Relaxed structures from a DFT study of Ba on Hf's site next to Nb on Hf's site in HfO2 (P21/c)

They can include metastable forms, forms that only their symmetry keeps from distorting, and reference structures, such as a clean host or a free molecule. Many lattices were held, and may come from another functional. Learned potentials proposed many of the starting structures, and made any amorphous part.

A supercell with the defect (1 Ba, 46 Hf, 1 Nb and 96 O atoms, charge -1), relaxed in r2SCAN:
144
Lattice="-4.2489 10.3633 -5.2169 4.2489 10.3633 5.2169 11.0918 -5.1816 -5.2374" pbc="T T T"
Ba 7.85 5.225 -9.059
O 6.059 6.618 -7.8
O 6.706 9.061 -7.744
O 6.443 3.655 -7.647
O 8.473 0.886 -7.046
O 3.317 6.009 -7.011
O 8.466 11.233 -7.018
Hf 5.092 10.127 -6.77
Hf 5.074 4.967 -6.746
O 8.664 6.005 -6.722
Hf 7.252 2.331 -6.312
Hf 2.207 7.554 -6.325
Hf 7.274 7.558 -6.296
O 9.033 3.464 -6.061
O 9.029 8.62 -6.067
O 8.976 -1.665 -6.031
O 3.899 3.454 -6.017
O 3.929 8.613 -6.048
O -1.266 8.704 -5.946
O 10.72 -3.793 -5.538
O 5.72 1.246 -5.338
O 10.844 1.295 -5.349
O 0.641 6.417 -5.346
O 5.722 6.412 -5.282
O 10.89 6.413 -5.341
O 10.846 11.535 -5.34
O 0.604 11.612 -5.313
O 5.695 11.589 -5.339
O 6.234 3.919 -5.096
O 1.118 9.091 -5.121
O 6.236 9.082 -5.141
O 8.037 1.725 -4.409
O 2.917 6.934 -4.399
O 8 6.962 -4.359
O 2.911 12.097 -4.409
O 7.993 12.066 -4.433
Hf 9.802 -2.4 -4.153
Hf -0.384 7.907 -4.153
Hf 9.681 13.13 -4.167
Hf -0.433 13.211 -4.156
Hf 4.66 2.814 -4.132
Hf 9.76 2.791 -4.134
Hf 4.652 7.983 -4.135
Hf 9.753 7.989 -4.146
Hf 4.64 13.154 -4.147
Hf 6.876 0.2 -3.692
Hf 12.001 0.23 -3.718
Hf 1.784 5.381 -3.698
Hf 6.864 5.397 -3.697
Hf 11.975 5.419 -3.709
Hf 1.743 10.559 -3.665
Hf 6.847 10.557 -3.708
Hf 11.975 10.566 -3.727
Hf 6.863 15.759 -3.722
O 8.593 4.331 -3.456
O 3.52 4.358 -3.458
O 3.528 9.538 -3.455
O 8.597 -0.88 -3.431
O 8.588 9.498 -3.443
O 3.49 14.685 -3.44
O 8.571 14.696 -3.45
O -1.176 9.455 -3.185
O 10.39 11.609 -2.759
O 5.299 1.329 -2.717
O 10.394 1.332 -2.742
O 0.206 6.51 -2.717
O 5.302 6.535 -2.707
O 10.38 6.514 -2.748
O 0.188 11.708 -2.679
O 5.313 11.699 -2.737
O 5.292 16.886 -2.738
O 5.795 -1.337 -2.502
O 5.807 3.843 -2.508
O 10.877 3.842 -2.539
O 0.682 3.871 -2.513
O 5.81 9.025 -2.518
O 10.902 9.011 -2.521
O 0.703 14.228 -2.494
O 5.793 14.198 -2.515
O 0.96 9.029 -2.407
O 7.608 0.843 -1.801
O 2.477 0.856 -1.761
O 2.519 6.039 -1.8
O 7.594 6.021 -1.78
O 12.685 6.07 -1.846
O 7.612 11.22 -1.814
O 2.542 11.26 -1.807
O 2.527 16.411 -1.795
Hf 4.211 -0.213 -1.513
Hf -0.903 4.981 -1.515
Hf 4.266 4.987 -1.531
Hf 9.325 4.966 -1.54
Hf 9.333 10.139 -1.548
Hf 4.238 10.158 -1.539
Hf -0.899 15.321 -1.529
Hf 4.237 15.316 -1.544
Nb -0.898 10.12 -1.421
Hf 1.34 2.433 -1.101
Hf 6.435 2.364 -1.089
Hf 11.503 2.371 -1.115
Hf 1.377 7.551 -1.081
Hf 6.441 7.563 -1.088
Hf 11.549 7.571 -1.092
Hf 1.336 12.742 -1.095
Hf 6.447 12.738 -1.095
Hf 1.295 17.913 -1.107
O 3.136 3.463 -0.916
O 8.166 3.425 -0.85
O 13.084 3.541 -0.826
O 3.115 8.627 -0.805
O 8.167 8.625 -0.826
O 3.061 13.825 -0.822
O 0.003 19.232 -0.152
O 9.976 6.44 -0.131
O 4.873 6.452 -0.095
O 4.883 11.625 -0.138
O 10.431 3.924 0.095
O 0.227 3.991 0.086
O 5.41 3.954 0.092
O 0.205 9.13 0.103
O 5.402 9.124 0.086
O 10.464 9.113 0.102
O 0.254 14.245 0.115
O 5.375 14.285 0.103
O 2.047 2.102 0.792
O 7.181 6.919 0.812
O 12.287 6.917 0.802
O 2.063 6.963 0.839
O 2.079 12.091 0.804
O 7.19 12.093 0.817
O 2.042 17.329 0.836
Hf 3.82 8.003 1.082
Hf 8.904 7.991 1.079
Hf 3.798 13.173 1.076
Hf 6.015 5.404 1.528
Hf 6.005 10.584 1.514
O 2.699 4.451 1.749
O 2.599 9.505 1.778
O 7.734 9.492 1.819
O 2.622 14.688 1.794
O 4.451 11.699 2.431
O 4.45 6.536 2.51
O 4.95 9.045 2.655
Hf 3.312 10.152 3.653
